## decomposition step of surface-bound cyclic CCCH2CH2CCHCH2CH to cyclic CCCH2CH2CCCH2CH plus adsorbed H on Ru(0001)
harmonic transition-state theory on rev-vdW-DF2 results
remark: this method missed its lab check on barriers
log10 kf(200 °C) in s⁻¹: 11.3
log10 kf(300 °C) in s⁻¹: 11.7
log10 kf(400 °C) in s⁻¹: 11.9
log10 kb (s⁻¹ per site, unit coverages) at 300 °C: 7.4

## scission of a ring bond in cyclo[C(CH2CH3)(O)CHCHCHCH]*, yielding CH3CH2C(O)CHCHCHCH*, on Mo(110)
harmonic transition-state theory on rev-vdW-DF2 results
remark: this method missed its lab check on barriers
log10 kf(200 °C) in s⁻¹: 7.0
log10 kf(300 °C) in s⁻¹: 8.0
log10 kf(400 °C) in s⁻¹: 8.7
lg(k_rev/s⁻¹) at 300 °C: 3.4